DFT results

Formula; Space group; Case; Functional; Result; measured
Tl2EuTe2 (thallium europium telluride); P-3m1, No. 164; -; r2SCAN; "ρ_calc 7.16 g/cm³; energy relative to competing phases 18 meV/atom; E_coh 3.16 eV per atom"; -
Na5(N3)Cl4; R-3m, No. 166; -; r2SCAN; "ρ_calc 2.09 g/cm³; energy relative to competing phases 8 meV/atom; E_coh 3.51 eV per atom"; -
Ba5CaO6 (barium calcium oxide); P-3m1, No. 164; -; r2SCAN; "ρ_calc 5.71 g/cm³; E_coh 5.22 eV per atom"; -
rubidium hexafluorobismuthate (RbBiF6); R-3, No. 148; -; r2SCAN; "ρ_calc 5.07 g/cm³; energy relative to competing phases -88 meV/atom; E_coh 3.44 eV per atom"; -
CsLaRh4P4; P4/mmm; -; r2SCAN; "ρ_calc 6.66 g/cm³; energy relative to competing phases 53 meV/atom; E_coh 4.99 eV per atom; DOS at EF 0.53 per eV per atom"; -
Li5Cr3O7 (lithium chromium oxide); P21/m, No. 11; -; r2SCAN; "ρ_calc 3.94 g/cm³; energy relative to competing phases 22 meV/atom; E_coh 4.87 eV per atom"; -
ZrCuGeAs; P4/nmm; -; r2SCAN; "ρ_calc 7.54 g/cm³; energy relative to competing phases 2 meV/atom; E_coh 4.75 eV per atom; DOS at EF 0.14 per eV per atom"; -
YScS3 (yttrium scandium sulfide); Pnma, No. 62; -; r2SCAN+rVV10; "ρ_calc 3.63 g/cm³; energy relative to competing phases 1 meV/atom; E_coh 5.88 eV per atom"; YScS3 (orthorhombic, Pna21): density = 3.63 g/cm³ (single crystal, X-ray density)
Nd3Cu4Ge4; Immm; -; r2SCAN; "ρ_calc 7.86 g/cm³; energy relative to competing phases 15 meV/atom; DOS at EF 0.21 per eV per atom"; -
BaPtP; P213; -; r2SCAN; "ρ_calc 8.52 g/cm³; energy relative to competing phases -141 meV/atom; E_coh 4.95 eV per atom; DOS at EF 0.32 per eV per atom"; -
BaOs2B2 (barium osmium boride); I4/mmm, No. 139; -; r2SCAN; "ρ_calc 9.73 g/cm³; E_coh 6.40 eV per atom; DOS at EF 0.721 per eV per atom"; -
BiTh2N2 (bismuth thorium nitride); I4/mmm, No. 139; -; HSE06; ρ_calc 10.01 g/cm³; density = 10.3 g/cm³ (U2N2Sb type, body-centered tetragonal, X-ray density)
NaCaErF6 (sodium calcium erbium fluoride); P3, No. 143; -; r2SCAN; "ρ_calc 5.35 g/cm³; energy relative to competing phases -6 meV/atom"; -
Th-Rh compound Th3Rh; Pnma, No. 62; -; r2SCAN; "ρ_calc 11.67 g/cm³; energy relative to competing phases 35 meV/atom; E_coh 6.29 eV per atom; DOS at EF 1.22 per eV per atom"; -
lanthanum dioxymonocyanamide (La2O2(CN2)); C2/m, No. 12; -; r2SCAN; "ρ_calc 5.49 g/cm³; E_coh 6.66 eV per atom"; -
Pt-In-Ga compound Pt3In3Ga4; Im-3m, No. 229; ISPIN = 1; r2SCAN+rVV10; "ρ_calc 10.77 g/cm³; E_coh 4.38 eV per atom; DOS at EF 0.22 per eV per atom"; -
Li2CaO2 (lithium calcium oxide); P-3m1, No. 164; -; r2SCAN; "ρ_calc 2.74 g/cm³; E_coh 4.63 eV per atom"; -
La-Ga-Al compound LaGaAl; P-6m2, No. 187; -; PBEsol; "ρ_calc 5.49 g/cm³; DOS at EF 0.56 per eV per atom"; -
ScZrN2; R-3m; -; HSE06; ρ_calc 5.89 g/cm³; -
hafnium oxysulfide (HfOS); P213, No. 198; -; r2SCAN; "ρ_calc 8.21 g/cm³; energy relative to competing phases -4 meV/atom; E_coh 6.86 eV per atom"; -
Ba-Ni-Ga compound Ba3NiGa; P-6m2, No. 187; -; r2SCAN+rVV10; "ρ_calc 4.44 g/cm³; E_coh 3.08 eV per atom"; -
Ba-Eu-Pt compound Ba2EuPt2; P-3m1, No. 164; -; PBE; "ρ_calc 7.19 g/cm³; energy relative to competing phases 36 meV/atom; E_coh 4.09 eV per atom; DOS at EF 0.75 per eV per atom"; -
CsBe2AlS4 (cesium beryllium aluminum sulfide); Ima2, No. 46; -; r2SCAN+rVV10; "ρ_calc 2.55 g/cm³; energy relative to competing phases 78 meV/atom; E_coh 4.40 eV per atom"; -
potassium hexafluoroantimonate (KSbF6); R-3, No. 148; -; r2SCAN; "ρ_calc 3.83 g/cm³; energy relative to competing phases -246 meV/atom; E_coh 3.86 eV per atom"; KSbF6 (cubic, Ia-3): density = 3.457 g/cm³
YCuTe2 (yttrium copper telluride); P3m1, No. 156; -; r2SCAN; "ρ_calc 6.00 g/cm³; energy relative to competing phases 29 meV/atom; E_coh 4.20 eV per atom"; -
UCoSb2 (uranium cobalt antimonide); P4/nmm, No. 129; -; r2SCAN; "ρ_calc 10.11 g/cm³; energy relative to competing phases -13 meV/atom; E_coh 4.27 eV per atom; DOS at EF 0.58 per eV per atom"; -
K4Au7Ge2; R-3m; -; PBE; "ρ_calc 7.81 g/cm³; energy relative to competing phases -49 meV/atom; E_coh 2.84 eV per atom; DOS at EF 0.27 per eV per atom"; -
MgPtGe (magnesium platinum germanide); Pnma, No. 62; -; r2SCAN; "ρ_calc 9.41 g/cm³; E_coh 4.39 eV per atom; DOS at EF 0.295 per eV per atom"; -
Hg2GeO4; C2/c, No. 15; -; r2SCAN; "ρ_calc 8.33 g/cm³; energy relative to competing phases 31 meV/atom; E_coh 3.29 eV per atom"; -
barium imide (BaNH); P4/nmm, No. 129; -; r2SCAN+rVV10; "ρ_calc 4.65 g/cm³; E_coh 3.88 eV per atom"; -
BaTa2O3(AsO4)2; R-3c; -; r2SCAN; "ρ_calc 5.87 g/cm³; energy relative to competing phases -15 meV/atom; E_coh 5.89 eV per atom"; -
BaGaF5; P212121; -; r2SCAN; "ρ_calc 5.14 g/cm³; energy relative to competing phases -77 meV/atom; E_coh 4.85 eV per atom"; -